r2SCAN run on tungsten palladium nickel germanide WPdNi2Ge2 (space group P4mm), neutral antisite Pd on the Ni sublattice (PdNi), 24-atom cell, from the pure elements finished: formation energy = 0.4 eV
rev-vdW-DF2 run on gold thallium antimonide AuTlSb (space group Pna21) finished: density of states within about 0.4 eV of the Fermi level = 0.310 states/eV per atom
MS-PBEl run on copper germanium selenide (Cu2GeSe3) (space group Cmc21), (100)-oriented surface, 17.5 Å film finished: ionization potential = 4.7 eV
LDA+U run on tin nickel fluoride Sn2NiF6 (space group P-3), sheet, 1 layer finished: hole mass (harmonic mean over directions) = 7.569 m_e, largest spin moment on one atom = 1.759 μB
r2SCAN run on barium scandium oxide Ba3Sc4O9 (space group R-3m) finished: theoretical band gap = 3.9 eV
HISS run on hafnium nickel arsenide Hf3Ni4As4 (space group P1), Sn at the As position (SnAs) (site 1 of 4), 1 in 12 finished: density of states within about 0.4 eV of the Fermi level = 0.165 states/eV per atom
r²SCAN+rVV10 run on lead germanate (Pb5Ge3O11) (space group P3), Bi at the Pb position (BiPb) (site 7 of 9), 1 in 15 (remark: doubtful) finished: net spin moment of the cell = 0.500 μB, largest spin moment on one atom = 0.009 μB
mBEEF run on Ag1 Ga1 S1 Te1 (space group Cc), (010)-oriented surface, 12.7 Å film finished: electron affinity = 4.2 eV
revTPSS run on Ti8N4O (space group P-4m2) finished: density of states within about 0.4 eV of the Fermi level = 0.597 states/eV per atom
r²SCAN+SOC run on Ag1 Au2 Mg2 Sc2 Zn1 (space group P-4m2), neutral antisite Sc on the Ag sublattice (ScAg), 32-atom cell finished: density of states within about 0.4 eV of the Fermi level = 0.522 states/eV per atom
r2SCAN run on CaRuCoSi2 (space group I-4m2), (100) surface, 10.0 Å film finished: surface energy = 2.0 J/m2
r²SCAN+SOC run on intermetallic Sr3Pt7Au2 (space group C2/m), Ag at the Au position (AgAu), 1 in 6 finished: density of states within about 0.4 eV of the Fermi level = 0.499 states/eV per atom
r²SCAN-L run on Sb1 Se2 (space group R-3m), sheet, 1 layer (remark: doubtful: it includes the strain energy of another functional's geometry) finished: formation energy = -0.1 eV/atom
HSE06 run on ScO2 (space group C2/m), (010) surface, 6.7 Å film finished: electron affinity = 1.3 eV
r2SCAN run on intermetallic VW2Cr3 (space group P4/mmm), (101)-oriented surface, 11.2 Å film finished: surface energy = 3.9 J/m2
r2SCAN run on intermetallic Mg3AuZn8 (space group Cm), neutral antisite Zn on the Mg sublattice (ZnMg) (next to 1 Au, 3 Mg and 12 Zn), 36-atom cell finished: density of states within about 0.4 eV of the Fermi level = 0.223 states/eV per atom
PBEsol run on F3 P1 S4 Sn3 (space group R3) finished: theoretical widest gap near the Fermi level = 2.026 eV, theoretical gap between filled and empty levels = 2.026 eV
rMS-RPBEl run on scandium sesquisulfide (Sc2S3) (space group P-3m1) finished: hole mass (harmonic mean over directions) = 0.928 m_e
PBEsol run on ordered BiSbS1.5Te1.5, sheet finished: electron affinity = 4.7 eV
r2SCAN run on As5 Ga2 In4 P1 (space group P1) finished: lattice constant a = 4.187 Å, lattice constant b = 8.356 Å, lattice constant c = 9.405 Å
LDA run on pyrite-type palladium diselenide, O at the Se position (OSe), 1 in 16 finished: density of states within about 0.4 eV of the Fermi level = 0.568 states/eV per atom
optB88-vdW run on Al6 Co6 Li6 Nb4 Ta1 V1 (space group P1) (remark: doubtful: it includes the strain energy of another functional's geometry) finished: formation energy = -0.2 eV/atom
SevenNet-0 (machine-learned potential) run on zirconium zinc cadmium oxide Zr4ZnCdO (space group P-1) (remark: doubtful: it relaxed to a cell whose proportions differ from the given one's by over 8%) finished: shear modulus (Hill average) = 34.67 GPa, Young's modulus (Hill average) = 89.82 GPa, highest zone-centre vibration of the computed cell = 341.7 cm⁻¹, energy of mixing from Zr4Zn2O and Zr4Cd2O in the C2/m structure = 15.43 meV/atom, Poisson's ratio (Hill average) = 0.295, longitudinal speed of sound in a polycrystal = 4.140 km/s
r2SCAN run on Cd2 O1 Te1 (space group I-42d), (110)-oriented surface, 6.1 Å film finished: ionization potential = 5.4 eV